Computed values

[HSE06 ΔSCF on r2SCAN+rVV10 geometries] hydroxylated monoclinic HfO2(-111), with 2.3 terminal OH and 2.3 bridging OH per nm², surface Hf atom (bonded to 6 O, and to N of the adsorbate; 1.5 Å below the adsorbate-free surface's top heavy atom) beside the adsorbed product of the step O-H* + O-Hf(C5H5)(NMe2)2* → (O)2Hf(C5H5)(NMe2)* + HNMe2 (earlier: HfCp(NMe2)3 binds at O-H and loses NMe2 as HNMe2), coverage 0.76 per nm² (remark: its lab check passed, but had no case like this; the product may have lower forms; less sure for a transition metal in a compound): Hf 4f7/2 relative binding energy (substrate line set to zero) = -0.07 eV